SrSn4As5 (R-3m) by r²SCAN → solar-weighted absorptance of a planar surface 41 %, plasmonic FOM (−Re ε/Im ε) at 633 nm 0.00, reflectivity at 633 nm 54 %, daylight transmittance at a film thickness of 10 nm 15 %
tetragonal PdGa2Al3 (I4cm, tetragonal) by r²SCAN → solar-weighted absorptance of a planar surface 32 %, plasmonic FOM (−Re ε/Im ε) at 300 nm 1.09, reflectivity at 300 nm 69 %, daylight transmittance at a film thickness of 10 nm 10 %, reflectivity difference ΔR between polarisations at λ = 300 nm 7 points, second-highest principal plasma energy divided by the highest 0.56
cubic ScPt2Zn (Fm-3m, cubic) by r²SCAN → solar-weighted absorptance of a planar surface 30 %, plasmonic FOM (−Re ε/Im ε) at 633 nm 1.40, reflectivity at 633 nm 72 %, daylight transmittance at a film thickness of 10 nm 52 %, reflectivity difference ΔR between polarisations at λ = 633 nm 0 points, second-highest principal plasma energy divided by the highest 1
hexagonal SrPd5 (P6/mmm, hexagonal) by r²SCAN → solar-weighted absorptance of a planar surface 35 %, plasmonic FOM (−Re ε/Im ε) at 633 nm 0.50, reflectivity at 633 nm 62 %, daylight transmittance at a film thickness of 10 nm 27 %, reflectivity difference ΔR between polarisations at λ = 633 nm 7 points, second-highest principal plasma energy divided by the highest 0.80